Simulation summary

Compound & Symmetry & Case & Theory & Site-averaged As 3d5/2 BE (initial-state approximation) [eV] & Initial-state ΔE$_B$ of As 3d5/2 (max − min over sites) [eV] \\
\hline
SrY$_3$Pt$_2$As$_4$ & #160 & element: As & r2SCAN, initial state alone & 39.74 & 2.13 \\